First-principles data

hexagonal close-packed Ir, Mn_Ir defect, with 6.25% manganese; DFT-PBE; electronic density of states near the Fermi level (within about 0.4 eV) 1.201 states/eV per atom; spin polarisation near the Fermi level 5.78 %; total spin moment ms of the cell 2.417 Bohr magnetons; largest atomic spin magnetic moment 2.909 Bohr magnetons
PbSi5Ge6 (P3m1), Sb substituting for Ge (site 2 of 6), 1 in 18; LAK (remark: doubtful); electronic density of states near the Fermi level (within about 0.4 eV) 0.190 states/eV per atom
Mg2AgLa (Fm-3m); DFT-r2SCAN; electronic density of states near the Fermi level (within about 0.4 eV) 0.470 states/eV per atom; Voigt–Reuss–Hill shear modulus 17.29 GPa; aggregate Young's modulus Y (VRH) 46.18 GPa; elastic modulus C11 68.75 GPa; elastic modulus C12 35.86 GPa; elastic modulus C44 17.87 GPa
SnC3Si12 (P3m1); vdW-DF2; electronic density of states near the Fermi level (within about 0.4 eV) 0.121 states/eV per atom
HfTaNbC3 (I4mm), Sn_Nb defect, 1 of 5 replaced; DFT-r2SCAN; electronic density of states near the Fermi level (within about 0.4 eV) 0.274 states/eV per atom
Bi3Se4 (R-3m); PBE+D3(BJ); electronic density of states near the Fermi level (within about 0.4 eV) 0.339 states/eV per atom
Ag2CuSn (Pmm2); DFT (LDA); electronic density of states near the Fermi level (within about 0.4 eV) 0.277 states/eV per atom
ZrNbC2 (R-3m), neutral Nb_Zr defect, cell size N_atoms = 28; DFT-PBE; electronic density of states near the Fermi level (within about 0.4 eV) 0.324 states/eV per atom
HfNi3 (R-3m); DFT-r2SCAN; electronic density of states near the Fermi level (within about 0.4 eV) 0.256 states/eV per atom
ordered PdGe0.5Si0.5 (Pmc21); DFT-r2SCAN; electronic density of states near the Fermi level (within about 0.4 eV) 0.270 states/eV per atom
VMo3S8 (Pm); vdW-DF-cx; electronic density of states near the Fermi level (within about 0.4 eV) 0.442 states/eV per atom
YSc2N3 (P-3m1), Ti substituting for Sc, 1 in 8; DFT (LDA); electronic density of states near the Fermi level (within about 0.4 eV) 0.090 states/eV per atom
AuInO2 (R-3m), N substituting for O, 7.14% N; DFT (LDA); electronic density of states near the Fermi level (within about 0.4 eV) 0.282 states/eV per atom
ordered Mo0.5W0.5N (P-6m2), Sn_Mo defect (site 1 of 2), with 16.7% tin; r²SCAN+rVV10; electronic density of states near the Fermi level (within about 0.4 eV) 0.467 states/eV per atom
Zr3VC4 (Pm-3m); DFT-PBEsol; electronic density of states near the Fermi level (within about 0.4 eV) 0.348 states/eV per atom
MgSc (R-3m), neutral V_Mg defect, cell size N_atoms = 32; DFT-PBEsol; electronic density of states near the Fermi level (within about 0.4 eV) 1.172 states/eV per atom